Ru11PtO48 (#5) by r2SCAN+rVV10 → shear modulus G 12 GPa, Young's modulus 28 GPa
GaAl2Te3 (C2/m) by DFT (r2SCAN) → shear modulus G 10 GPa, Young's modulus 24 GPa
AlGaMgO4 (#91) by DFT (r2SCAN) → shear modulus G 117 GPa, Young's modulus 294 GPa
Al3Cu2Th (#191) by DFT (r2SCAN) → shear modulus G 71 GPa, Young's modulus 177 GPa
strontium oxyorthosilicate (#140) by DFT (r2SCAN) → shear modulus G 57 GPa, Young's modulus 142 GPa
CuRh48W15 (#42) by DFT (r2SCAN) → shear modulus G 145 GPa, Young's modulus 377 GPa
Co5FeGe3 (#193) by DFT (r2SCAN) → shear modulus G 57 GPa, Young's modulus 155 GPa
PdTi3O (#63) by DFT (r2SCAN) → shear modulus G 74 GPa, Young's modulus 196 GPa
rubidium platinocyanide (#74) by DFT (r2SCAN) → shear modulus G 6 GPa, Young's modulus 16 GPa
Bi24WSb7Te48 (Cm) by r2SCAN+rVV10 → shear modulus G 7 GPa, Young's modulus 19 GPa
PdAsS (P213) by DFT (r2SCAN) → shear modulus G 42 GPa, Young's modulus 111 GPa
MnWTa4 (#123) by DFT (r2SCAN) → shear modulus G 86 GPa, Young's modulus 229 GPa